| formula | case | theory | remark | result |
|---|---|---|---|---|
| 2×1-reconstructed Si(100) slab with both atoms of every dimer singly F-terminated | N atom (in C9H17HfN2; bonded to 2 C and Hf; one of 2 alike) of reacted HfCp(NMe2)3 (split into C9H17FHfN2 (with F from the slab, with no bond to the surface) and C2H6N (on Si)), coverage = 0.85/nm2 | r²SCAN ΔSCF on r²SCAN+rVV10 geometries | its lab check passed, but had no case like this; other products may be lower | N 1s core ionization energy (relative to the vacuum level of the surface with no adsorbate, calibrated using one experimental peak) 403.44 eV |
| Si0.5Ge0.5(100) with every Si–Ge dimer saturated by OH (on Si) and H (on Ge), adjacent dimers in a row oppositely oriented | N atom (in C8H25N4Zr; bonded to H, 2 C and Zr) of reacted Zr(NMe2)4 (turned into C8H25N4Zr (with H from the slab, on O)), coverage = 0.82/nm2 | r²SCAN ΔSCF on r²SCAN+rVV10 geometries | its lab check passed, but had no case like this; one random arrangement of the alloy; other products may be lower | N 1s core ionization energy (relative to the vacuum level of the surface with no adsorbate, calibrated using one experimental peak) 404.31 eV |
| AlN(0001) with OH (θ = 3/4) and H2O (θ = 1/4) coadsorbed on separate top-layer Al atoms | N atom (in C2H8N, which has no bond to the surface; bonded to 2 H and 2 C; donating 2 H bonds to O) of reacted HNMe2 (turned into C2H8N (with H from the slab, with no bond to the surface)), coverage = 1.00/nm2 | PBEsol ΔSCF on r²SCAN+rVV10 geometries | its lab check passed, but had no case like this; the slab has an unscreened polarization field; the surface is metastable, as it has a lower form; the slab's own field lowers the top's lines by roughly 0.55 eV against the substrate's; other products may be lower | N 1s core ionization energy (relative to the vacuum level of the surface with no adsorbate, calibrated using one experimental peak) 406.32 eV; N 1s BE shift from the substrate signal 4.42 eV |
| orthorhombic Hf0.5Zr0.5O2 film between (001)-oriented tungsten electrodes | added N atom (bonded to 1 W at 1.90 Å and 2 Zr at 2.11 Å; 1.8 Å into the orthorhombic Hf0.5Zr0.5O2 from the electrode's outer plane that the polarization points away from) at N on O's site (1.8 Å into the orthorhombic Hf0.5Zr0.5O2 from the electrode's outer plane that the polarization points away from) in a stack | r²SCAN ΔSCF | atoms' shifts narrowly missed their lab check; one small model of the interface; the oxide's binding energies are probably too high | N 1s BE (vs. E_F, calibrated to one measured line) 396.09 eV |
| clean (10-10) surface of GaN | N atom (in C4H13N2Si; bonded to 2 C and Si) of reacted SiH(NMe2)3 (split into C4H13N2Si (on Ga and N) and C2H6N (on Ga)), coverage = 1.01/nm2 | PBEsol ΔSCF on r²SCAN+rVV10 geometries | its lab check passed, but had no case like this; other products may be lower | N 1s core ionization energy (relative to the vacuum level of the surface with no adsorbate, calibrated using one experimental peak) 403.82 eV; N 1s BE shift from the substrate signal 1.74 eV |
| clean (100) surface of TiN | N atom (bonded to 2 C and Hf) of intact adsorbed Hf(NEtMe)4, coverage = 0.56/nm2 | RPBE ΔSCF on r²SCAN+rVV10 geometries | its lab check passed, but had no case like this; the hole is probably overscreened in this small cell; a charge-transfer final state, so the main line may lie higher | N 1s binding energy (referenced to the Fermi level, calibrated to one measured line) 398.66 eV; N 1s BE shift from the substrate signal 1.44 eV |
| wurtzite ZnO(10-10) fluorinated to 11.9 F/nm² | N atom (bonded to 2 C and Si) of intact adsorbed SiMe2(NMe2)2, coverage = 0.75/nm2 | r²SCAN ΔSCF on r²SCAN+rVV10 geometries | its lab check passed, but had no case like this; the surface is metastable, as it has a lower form; a bond of the surface opens | N 1s core ionization energy (relative to the vacuum level of the surface with no adsorbate, calibrated using one experimental peak) 405.17 eV |
| aminated m-HfO2(001) (3.8 μ-NH2 nm⁻², 3.8 μ-OH nm⁻²) | surface N atom (bonded to 2 H and Hf, and to C of the adsorbate; 0.7 Å above the adsorbate-free surface's top heavy atom) beside intact adsorbed hexafluoroacetylacetone (enol), coverage = 0.95/nm2 | HSE06 ΔSCF on r²SCAN+rVV10 geometries | its lab check passed, but had no case like this; the surface is metastable, as it has a lower form; at best metastable, as a reacted form is lower; a bond of the surface opens | N 1s core ionization energy (relative to the vacuum level of the surface with no adsorbate, calibrated using one experimental peak) 404.34 eV |
| clean C54 TiSi2(001) surface | N atom (bonded to C and Ta) of intact adsorbed Ta(NtBu)(NEt2)3, coverage = 0.64/nm2 | PBEsol ΔSCF on r²SCAN+rVV10 geometries | its lab check passed, but had no case like this; the thin slab distorts; the surface is metastable, as it has a lower form; partly dissociated, with a bond stretched by over 18%; at best metastable, as a reacted form is lower; a bond of the surface opens | N 1s binding energy (referenced to the Fermi level, calibrated to one measured line) 397.12 eV |
| SiO2(101) (α-cristobalite, OSiMe3: 2.4 nm⁻², OH: 2.4 nm⁻²) | N atom (in a molecule with no bond to the surface; bonded to C and Mo; one of 2 alike) of intact adsorbed Mo(NtBu)2(NMe2)2, coverage = 0.61/nm2 | r²SCAN ΔSCF on r²SCAN+rVV10 geometries | its lab check passed, but had no case like this; one of several forms of this termination | N 1s core ionization energy (relative to the vacuum level of the surface with no adsorbate, calibrated using one experimental peak) 401.31 eV |
| OH-terminated amorphous Al2O3 (7.2 OH nm⁻²) | N atom (in C12H31MoN4; bonded to H, 2 C and Mo; donating an H bond to O) of reacted Mo(NtBu)2(NMe2)2 (turned into C12H31MoN4 (with H from the slab, on O)), coverage = 0.45/nm2 | PBEsol ΔSCF on r²SCAN+rVV10 geometries | its lab check passed, but had no case like this; one small patch, and a learned potential made the glass; the surface is metastable, as it has a lower form; other products may be lower | N 1s core ionization energy (relative to the vacuum level of the surface with no adsorbate, calibrated using one experimental peak) 405.08 eV |
| pristine β-Si3N4(0001) | surface N atom (bonded to 3 Si; 0.4 Å below the adsorbate-free surface's top heavy atom) beside reacted CF4 (split into CF2 (on N) and 2 × F (on Si)), coverage = 0.67/nm2 | HSE06 ΔSCF on r²SCAN+rVV10 geometries | its lab check passed, but had no case like this; the surface is metastable, as it has a lower form; other products may be lower | N 1s core ionization energy (relative to the vacuum level of the surface with no adsorbate, calibrated using one experimental peak) 403.57 eV; N 1s BE shift from the substrate signal 0.91 eV |
| bare W(110) | N atom (bonded to 2 C and Zr) of intact adsorbed ZrCp(NMe2)3, coverage 0.88 per nm² | RPBE ΔSCF on r²SCAN+rVV10 geometries | its lab check passed, but had no case like this; partly dissociated, with a bond stretched by over 18%; the hole is probably overscreened in this small cell; a charge-transfer final state, so the main line may lie higher | N 1s binding energy (referenced to the Fermi level, calibrated to one measured line) 397.99 eV |
| Ru(0001), with a full layer of H in fcc hollows | N atom (bonded to 2 C and Si; N-C 1.46 to 1.47 Å, N-Si 1.72 Å) of intact adsorbed SiH2(NEt2)2, coverage 0.63 per nm² | RPBE ΔSCF on r²SCAN+rVV10 geometries | its lab check passed, but had no case like this; at best metastable, as a reacted form is lower | N 1s binding energy (referenced to the Fermi level, calibrated to one measured line) 398.05 eV |
| hydroxylated anatase TiO2(001), with 4.7 terminal OH per nm² | N atom (in C5H9N2, which has no bond to the surface; bonded to 3 C; one of 2 alike) of reacted 1,3-dimethylimidazol-2-ylidene (turned into C5H9N2 (with H from the slab, with no bond to the surface)), coverage 0.78 per nm² | PBEsol ΔSCF on r²SCAN+rVV10 geometries | the real surface's full reconstruction is left out; other products may be lower | N 1s core ionization energy (relative to the vacuum level of the surface with no adsorbate, calibrated using one experimental peak) 407.87 eV |
| bare cubic TaN(100), distorted | N atom (bonded to 2 N, and to Ta of the surface) of intact adsorbed benzotriazole, coverage 0.65 per nm² | RPBE ΔSCF on r²SCAN+rVV10 geometries | its lab check passed, but had no case like this; the thin slab distorts; the surface is metastable, as it has a lower form; the slab is probably too thin, so it may be 0.4 eV off | N 1s binding energy (referenced to the Fermi level, calibrated to one measured line) 399.16 eV; N 1s BE shift from the substrate signal 0.71 eV |